Computed values

MoSi2(s) growth from the gas-phase reactants MoCl4 + 3 SiH3CH3 with SiCl4, 3 H2 and 3 CH4 as gaseous by-products by CCSD(T) with measured sublimation enthalpies and rev-vdW-DF2's formation energy of the solid → reaction enthalpy at 298 K -6.34 eV
5 Ti(C6H6)2 (g) + 3 SiH3N(CH3)2 (g) → Ti5Si3 (s) + 10 C6H6 (g) + 3 CH3NCH2 (g) + 6 H2 (g) by CCSD(T) with measured sublimation enthalpies and rev-vdW-DF2's formation energy of the solid → reaction enthalpy at 298 K -1.92 eV